Calculated properties

LiScSe2 (#164) by r2SCANh → calculated band gap 2.0 eV
Ba4Po3Te (#221) by optPBE-vdW → volume 46 Å³ per atom
Ga3InCo2Fe (#12) by SevenNet-l3i5 (machine-learned potential) → transverse speed of sound in a polycrystal 2.401 km/s, elastic Debye temperature 329.1 K
VAu3Se4 (#215), -0.75% equibiaxial strain in (110) by r2SCAN → volume 27 Å³ per atom
AgBiF4 (P4/mmm) by PBEsol+D3(BJ) → formation energy -2.0 eV per atom
Ga3BP4 (#115), +1.5% equibiaxial strain in (001) by LDA → calculated smallest direct gap 0.525 eV
Cu2PtMg (#123) by WC → density of states within about 0.2 eV of the Fermi level 0.209 states/eV per atom, mean Fermi velocity 8.552 10⁵ m/s
ordered Ni4Sn0.5Ge0.5 (#12), fixed Pd8SnGe cell by HSE03 → calculated band gap 0.0 eV